non-crystalline SiO2 carrying 4.1 Si-CH3 moieties per nm², etch step (*O)3Si(CH3) + HF(g) + NH3(g) → (*O)3SiF + CH4(g) + NH3(g) (HF replacing CH3, with NH3 as the proton's relay), at the Si that starts bonded to O at 1.61, O at 1.64, O at 1.66 and C at 1.84 Å, whose 1.84 Å bond breaks, 1.45 nm² cell | r2SCAN+rVV10 (remark: this method missed its lab check on barriers; a higher saddle may lie on the way; may include the release of crowding strain; one patch of a glass that a learned potential made; one site of one small amorphous model; the saddle covers only a later part of the step; the saddle covers only part of the step) | reverse barrier (from the adsorbed products) 2.51 eV
β-Si3N4(0001) with a mixed termination of 6.0 NH2 nm⁻² and 6.0 NH nm⁻², etch step (*N)2(*NH)SiF + HCl(g) + NH3(g) → (*N)2SiClF···*NH2 + NH3(g) (HCl adding across the Si-N back bond (to *NH), with NH3 as the proton's relay), 1.50 nm² cell | r2SCAN+rVV10 (remark: this method missed its lab check on barriers; a higher saddle may lie on the way; the saddle covers only a later part of the step; the saddle covers only part of the step) | reverse barrier (from an intermediate) 1.78 eV
intact Si–Si bond close to the Si4O5N2/Si(001) interface, 0.1 Å into the amorphous Si4O5N2 from interface 2, total charge 0, reaction: Si-Si + HF → Si-F + H-Si | RPBE (remark: one path at one site in one model; not checked against measurements) | reverse barrier 0.75 eV
fluorinated wurtzite ZnO(10-10), with 11.9 F per nm², ligand transfer F* + Al(C2H5)3 → C2H5* + AlF(C2H5)2, which hands C2H5 to a top Zn atom (originally bonded to 4 F and 1 O), 1.34 nm² cell | r2SCAN+rVV10 (remark: this method missed its lab check on barriers; a higher saddle may lie on the way; a lower path may exist; its electronic state is in doubt; the surface is metastable, as it has a lower form) | reverse barrier (from the adsorbed products) 1.10 eV | overall barrier (largest rise from any state to a later one, desorption included) 1.82 eV